We ran r2SCAN on r2SCAN+rVV10 geometries on a Si atom (in C3H9Si; bonded to 3 C, and to Pt of the surface) of the adsorbed product of the step SiHMe3 → SiMe3* + H* on clean (111) surface of platinum (at a coverage of 0.94/nm²) (remark: the program warned about the relaxation's electronic state; the product may have lower forms) and found that its net Bader charge of the silicon atom in the ground state is 2.64 e, its final-state Bader charge of Si, including the core-hole charge is 1.54 e and its core-hole-induced increase in the adsorbate's Bader electron count (overestimates CT) is 1.00.